Calculated properties

Compound, Space group, System, Theory, Remark, Result, experiment
CaTaGe, P4/nmm, -, DFT-LDA, -, calculated energy band gap 0.0 eV, -
triclinic Al6AsPSb4, P1, "neutral aluminum-on-phosphorus antisite, supercell size: 48 atoms", HSE06 hybrid DFT, -, calculated widest DOS gap near the Fermi level E_F 0.837 eV, -
LaPt2Ga, Pnma, "Al substituting for Pt (5-fold site), 1 in 16", r2SCAN meta-GGA, -, substitution energy 1.2 eV, -
tetragonal Mg2Rh2Zn, P4/mbm, "neutral magnesium-on-zinc antisite, 40-atom cell, chemical potentials of the pure elements", r²SCAN+SOC, doubtful: it includes the strain energy of another functional's geometry, formation energy 0.3 eV, -
rhombohedral Se8TiZr3, R-3m, -, HISS, -, calculated energy band gap 0.9 eV, -
Ca3Pt4Si2, C2/m, -, r²SCAN+SOC, -, N(E) within ~0.2 eV of E_F 0.477 states/eV per atom, -
palmierite-type Ba3Nb2O8, -, "substitutional tin on the niobium site, 1 out of 4", AM05, -, total spin moment m_s of the cell 1 μ_B; highest spin moment of any atom 0.223 μ_B, -
tetragonal Fe5Ir4, I4/mmm, "(1 0 0)-oriented surface, 7.8 Å slab", optPBE-vdW, -, work function Φ 4.8 eV, -
orthorhombic PdTi5, Cmmm, "(1 0 0)-oriented surface, 8.7 Å slab", DFT (PBEsol), -, surface formation energy 2.0 J m-2, -
tetragonal Nb2Ni, I4/mcm, "substitutional molybdenum on the niobium site, 1 out of 16", r²SCAN+rVV10, -, substitution energy 0.4 eV, -
Cl6GeScTl, -, "thin (11-20)-oriented layer, ≈10-Å-thick layer with the outermost Cl substituted by F, indices in the ordered crystal's lattice basis", HSE06 hybrid DFT, -, calculated energy band gap 4.2 eV, -
SnS, P212121, "(010) surface, 8.9 Å film", HSE06 hybrid DFT, -, ionization energy 5.1 eV, "SnS (Pnma): ionisation energy 4.71 eV (single crystal, 300 K, XPS)"
tetragonal AuGe2LaPd, P4/nmm, "(1 0 0)-oriented surface, 6.6 Å slab", HSE06 hybrid DFT, -, N(E) within ~0.2 eV of E_F 0.485 states/eV per atom, -
orthorhombic BaCu4Se3, Cmcm, "neutral selenium monovacancy (3-fold site), 32-atom cell, chemical potentials of the pure elements", TM, doubtful: it includes the strain energy of another functional's geometry, formation energy 2.7 eV, -
Nb2Pd3, Fmmm, -, r2SCAN meta-GGA, -, a-axis length 3.986 Å; lattice parameter b 3.988 Å; unit cell dimension c 20.01 Å; density 10.55 g/cm3; mean nearest-neighbor separation 2.794 Å; mean bond length at the Pd site for 12-fold coordination 2.826 Å, -
orthorhombic potassium difluorodioxoiodate, Pca21, "(1 0 0)-oriented surface, 4.1 Å slab", mBEEF, doubtful: it includes the strain energy of another functional's geometry, surface formation energy 0.2 J m-2, -
monoclinic Cl4In2RbTl, P2/m, -, r2SCAN meta-GGA, -, average volume per atom 34 A^3/atom, -
hexagonal SiSrZn, P63/mmc, "(11-20)-oriented surface, 6.4 Å slab", DFT-LDA, -, N(E) within ~0.2 eV of E_F 0.464 states/eV per atom, -
tetragonal Au2Mg3Zn, P4/mmm, "substitutional mercury on the gold site, 1 out of 16", DFT (PBEsol), -, N(E) within ~0.4 eV of E_F 0.297 states/eV per atom, -
rhombohedral CdMgTe4Zn2, R3m, -, DFT (PBEsol), -, B_0 43 GPa, -
orthorhombic Au3In2Sb, Cmcm, -, PET-OMat-S (machine-learned potential), -, average volume per atom 24 A^3/atom, -
monoclinic As3Ga2In3P2, Cm, "substitutional carbon on the phosphorus site (next to 2 Ga and 2 In), 1 out of 6", DFT-LDA, doubtful: it includes the strain energy of another functional's geometry, substitution energy 3.1 eV, -
L12 Co3Ti, -, -, DFT (PBEsol), -, N(E) within ~0.4 eV of E_F 1.271 states/eV per atom; spin polarization ratio near the Fermi energy -41.01 %; highest spin moment of any atom 0.913 μ_B, -
tetragonal BiHfMg, I4/mmm, "substitutional molybdenum on the hafnium site, 1 out of 10", r2SCAN meta-GGA, -, substitution energy 1.2 eV, -